Within HSE06, on the structure from r2SCAN+rVV10, Au₂Cl₄Zn (space group P4₂/nnm, tetragonal) is found to have an electronic permittivity in HSE06 of 3.66.
Within r2SCAN+rVV10, tetragonal BiLaOS₂ is found to have a formation energy of -2.0 eV per atom.
Within r2SCAN+rVV10, HgIn₂SiTe₄ (space group I4̄2m, tetragonal) is found to have a magnetic moment of 0.0 μB per atom.
Within r2SCAN, AgAuI₂ (space group C2, monoclinic) is found to have a magnetic moment of 0.0 μB per atom.
ThOCl2 (space group P21/m) was studied in r2SCAN, where its electronic permittivity by r2SCAN equals 3.99.
Within r2SCAN+rVV10, BaPb₃S₄ (space group Pm3̄m, cubic) is found to have a density-of-states mass of the electrons of 0.19 mₑ, an electron mass in the lightest direction of 0.20 mₑ, an electron mass in the heaviest direction of 0.20 mₑ, an electrons' distance to the next band at their edge of 0.35 eV, a density-of-states mass of the holes of 0.40 mₑ and a hole mass in the lightest direction of 0.21 mₑ.
Within r2SCAN, CdKNaO₂ (space group C2/c, monoclinic) is found to have a calculated least direct gap of 1.62 eV.
NNb₂Zn (space group P6₃/mmc, hexagonal) was studied in PBEsol, where its volume equals 14 Å³ per atom.
Within r2SCAN, LaPtSi (space group I4₁md, tetragonal) is found to have a phonon-limited resistivity at 300 K along the best direction in r2SCAN of 114.09 μΩ cm, a ratio of the highest to the lowest resistivity by direction in r2SCAN of 1.1, a phonon-limited resistivity at 77 K by Ziman's formula in r2SCAN of 21.40 μΩ cm, a rise of the phonon-limited resistivity with temperature at 300 K of 0.36 % per K, a Drude lifetime of the electrons at 300 K in r2SCAN of 4.6 fs and a plasma energy in r2SCAN of 3.01 eV.
Within r2SCAN, Pt₃SiY₄ (space group Pmc2₁, orthorhombic) is found to have a magnetic moment of 0.0 μB per atom.
SrSb (space group Fm-3m) was studied in LDA, where its formation energy equals -0.7 eV per atom.
AuGaMg (space group F4̄3m, cubic) was studied in r2SCAN, where its width of the clear window above the lowest plasmon equals 0.00 eV, its width of the hyperbolic range of photon energy equals 0.00 eV, its chroma C* equals 18, its lightness L* equals 93, its redness a* equals -6 and its yellowness b* equals 17.
RuCuBe2 (space group P4/mmm) was studied in r2SCAN, where its formation energy equals -0.2 eV per atom.
AsAuNa₂ (space group Cmcm, orthorhombic) was studied in r2SCAN, where its formation energy equals -0.6 eV per atom.
BCYb (space group P6̄m2, hexagonal) was studied in r2SCAN+rVV10, where its magnetic moment equals 0.0 μB per atom.
Within r2SCAN+rVV10, I₄InLa (space group C2/m, monoclinic) is found to have a formation energy of -1.3 eV per atom.
Within r2SCAN+rVV10, CaSbS2I (space group C2/m) (remark: without LO-TO splitting) is found to have a highest zone-center phonon of 325 cm⁻¹.
Br₃H₂NZn₂ (space group Pc, monoclinic) was studied in r2SCAN+rVV10, where its formation energy equals -0.8 eV per atom.
Within r2SCAN, from the optical spectrum, CTeZr₃ (space group Cmcm, orthorhombic) is found to have a plasma energy of the free electrons of 2.56 eV.
Within r2SCAN, Ti2TcIn (space group P4/mmm) is found to have a density of 7.62 g/cm³, an energy above competing phases of -13 meV/atom, a cohesive energy of 4.97 eV/atom and a states at Fermi level of 0.33 per eV per atom.
Within an independent-particle absorption spectrum (r2SCAN, shifted to HSE06's gap), Ag₃As₂K₃ (space group R3̄m, rhombohedral) is found to have a photon energy at which absorption reaches 1 per μm of 1.73 eV, an electronic permittivity by independent particles of 7.67, a spread of the onset of absorption between polarisations of 0.79 eV and a calculated height of the onset of absorption above the band gap of 0.01 eV.
LiAsF6 (space group Fm-3m) was studied in r2SCAN, where its volume equals 13 Å³ per atom.
Within r2SCAN, cubic antiperovskite Ca₃GeO is found to have a formation energy of -1.7 eV per atom.
GeIY (space group P3̄m1, trigonal) (compare: mixture) was studied in RPBE against the same mixture, where its energy in RPBE above the mixture of its competing phases equals 70 meV per atom.
Ga₂LiNaS₄ (space group I4̄, tetragonal) was studied in r2SCAN+rVV10, where its calculated least direct gap equals 3.46 eV.
Ag2ZnTeI2 (space group P3m1) was studied in r2SCAN+rVV10 (remark: or more), where its hole mass in the heaviest direction equals 50 mₑ.
Within r2SCAN+rVV10, BiCs₂Na (space group P6₃/mmc, hexagonal) is found to have a density of 4.45 g/cm³, an energy above competing phases of -6 meV/atom and a cohesive energy of 1.84 eV/atom.
As₂BaPd (space group Pmma, orthorhombic) was studied in r2SCAN+rVV10, where its magnetic moment equals 0.0 μB per atom.
B₂BeO₈Sn₄ (space group P4̄, tetragonal) was studied in r2SCAN with independent particles and HSE06's gap, at long wavelengths, where its long-wave birefringence by independent particles equals 0.172 and its long-wave refractive index by independent particles equals 2.16.
Na11Si6As5Te22 (space group C2) was studied in HSE06, where its calculated least direct gap equals 1.81 eV.
MgMoGa2 (space group I4/mmm) was studied in the learned potential PET-MAD, at its own relaxed structure and not DFT's, where its volume in a learned potential, at its own relaxed structure equals 15.27 Å³ per atom, its formation energy in a learned potential, at its own relaxed structures equals -0.106 eV per atom and its energy above rivals in a learned potential, at its own relaxed structures equals 94 meV per atom.
Cs₄K₂O₆ (space group Immm, orthorhombic) was studied in r2SCAN, where its electronic permittivity by r2SCAN equals 2.78.